Computed values

According to DFT (r2SCAN), SrCa3N2Br2 in Pm has a total magnetic moment per atom of 0.00 Bohr magnetons per atom.
At the DFT (r2SCAN) level, inverse spinel magnesium orthotitanate in Imma shows a total magnetic moment per atom of 0.00 Bohr magnetons per atom.
At the r2SCAN+rVV10 level, ZnGeI2F2 in C2 shows a total magnetic moment per atom of 0.00 Bohr magnetons per atom.
According to r2SCAN+rVV10, Ba3Mg2Au2Te2 in R-3m has a total magnetic moment per atom of 0.00 Bohr magnetons per atom.
According to DFT (r2SCAN), KBaLaTi3O9 in Cm has a total magnetic moment per atom of 0.00 Bohr magnetons per atom.
At the r2SCAN+rVV10 level, Ag2HgTiS4 in I-4 shows a total magnetic moment per atom of 0.00 Bohr magnetons per atom.
At the DFT (r2SCAN) level, CuNi4O5 in C2/m shows a total magnetic moment per atom of 0.00 Bohr magnetons per atom.
According to HSE06+D3, trigonal potassium hexafluorogermanate has a total magnetic moment per atom of 0.00 Bohr magnetons per atom.
At the hybrid DFT (HSE06) level, antifluorite Li2S in Fm-3m shows a total magnetic moment per atom of 0.00 Bohr magnetons per atom.
At the r2SCAN+rVV10 level, In7Ta4F24 in P-1 shows a total magnetic moment per atom of 0.00 Bohr magnetons per atom.
At the DFT (r2SCAN) level, RbRhO2 in R-3m shows a total magnetic moment per atom of 0.00 Bohr magnetons per atom.
At the r2SCAN+rVV10 level, In2Se3 (indium(III) selenide) in Cc shows a total magnetic moment per atom of 0.00 Bohr magnetons per atom.
According to rev-vdW-DF2, Ta2WB6 in P6/mmm has a total magnetic moment per atom of 0.00 Bohr magnetons per atom.
At the DFT (r2SCAN) level, LaBeN2 in C2/m shows a total magnetic moment per atom of 0.00 Bohr magnetons per atom.
According to r2SCAN+rVV10, LiSr2CuAs2 in Pmmn has a total magnetic moment per atom of 0.00 Bohr magnetons per atom.
According to r2SCAN+rVV10, AuTeI in P2_1/c has a total magnetic moment per atom of 0.00 Bohr magnetons per atom.
According to DFT (r2SCAN), Na2BaPb in F-43m has a total magnetic moment per atom of 0.00 Bohr magnetons per atom.
At the hybrid DFT (HSE06) level, Li4ScTeBr5 in C2/m shows a total magnetic moment per atom of 0.00 Bohr magnetons per atom.
According to DFT (r2SCAN), ZnSe2O5 in Pbcn has a total magnetic moment per atom of 0.00 Bohr magnetons per atom.
At the DFT (r2SCAN) level, KTh2P3 in P-3m1 shows a total magnetic moment per atom of 0.00 Bohr magnetons per atom.
At the r2SCAN+rVV10 level, KLiBeF4 in P6_3 shows a total magnetic moment per atom of 0.00 Bohr magnetons per atom.
At the rev-vdW-DF2 level, Ge2ICl7 in Pm shows a total magnetic moment per atom of 0.00 Bohr magnetons per atom.
According to r2SCAN+rVV10, RbHSe (rubidium hydrogen selenide) in R3m has a total magnetic moment per atom of 0.00 Bohr magnetons per atom.
According to r2SCAN+rVV10, WOSeCl6 in C2 has a total magnetic moment per atom of 0.00 Bohr magnetons per atom.
According to DFT (r2SCAN), Cu2Th5P2O8 in I4/mmm has a total magnetic moment per atom of 0.00 Bohr magnetons per atom.
At the r2SCAN+rVV10 level, Sn4As3I in Pm-3m shows a total magnetic moment per atom of 0.00 Bohr magnetons per atom.
At the r2SCAN+rVV10 level, CsI2Br in R3m shows a total magnetic moment per atom of 0.00 Bohr magnetons per atom.
According to DFT (r2SCAN), Rb2LiScF6 in P4/mmm has a total magnetic moment per atom of 0.00 Bohr magnetons per atom.
At the hybrid DFT (HSE06) level, InGaAl2N4 in Pm shows a total magnetic moment per atom of 0.00 Bohr magnetons per atom.
According to r2SCAN+rVV10, CoPdTe4 in C2/m has a total magnetic moment per atom of 0.00 Bohr magnetons per atom.
At the DFT (r2SCAN) level, ZrV2O6Br2 in P-3 shows a total magnetic moment per atom of 0.00 Bohr magnetons per atom.
At the DFT (r2SCAN) level, RbVO2F2 in Amm2 shows a total magnetic moment per atom of 0.00 Bohr magnetons per atom.